crystal  space group  theory  mean frequency of the polar vibrations [cm⁻¹]
Gd3Y13O24  P1  derived from displacements and Berry phases for the dielectric response (r2SCAN)  308
ZnNi9O10  P-1  derived from displacements and Berry phases for the dielectric response (r2SCAN+U)  351
Bi2CuFeO6  R3  derived from displacements and Berry phases for the dielectric response (r2SCAN+U)  126
LiNbO3-type FeScO3  R3c  derived from displacements and Berry phases for the dielectric response (r2SCAN+U)  319